{"formula": "melt-quenched amorphous InGaZnO₄ (quench rate 270 K/ps)", "case": "O atom (bonded to 2 In and 1 Ga; 3.66 Å from the defect) at an O vacancy (charge 0; the missing O was bonded to 2 In and 1 Ga; nearest metals In at 1.7 Å, In at 1.8 Å, Ga at 2.4 Å, Ga at 3.5 Å and In at 3.7 Å)", "xc": "HSE06 on r2SCAN geometries", "remark": "such values missed their lab check; a learned potential made the glass; includes a lasting rearrangement of the glass", "C_Q (e²qQ/h) of ¹⁷O [MHz]": 5.41}
{"formula": "a-SiO₂ with an OH site density of 4.1 sites/nm²", "case": "reaction O-[C4H12NSi]* + Hf(NMe2)4 → O-Hf(NMe2)3* + [C4H12NSi]NMe2 (Hf(NMe2)4 = tetrakis(dimethylamido)hafnium) at a full inhibitor layer of bis(dimethylamino)dimethylsilane (bound by SiMe2(NMe2)2 + H* → SiC4H12N* + C2H7N; 2.1 per nm²), 1.45 nm² cell", "xc": "r2SCAN+rVV10", "remark": "one patch of a glass that a learned potential made; the slab has a lower form", "TS bond length of the reacting Si–N pair [Å]": 2.60, "TS bond length of the reacting Hf–O pair [Å]": 2.64, "TS bond length of the reacting Si–O pair [Å]": 1.78, "TS bond length of the reacting Hf–N pair [Å]": 2.14}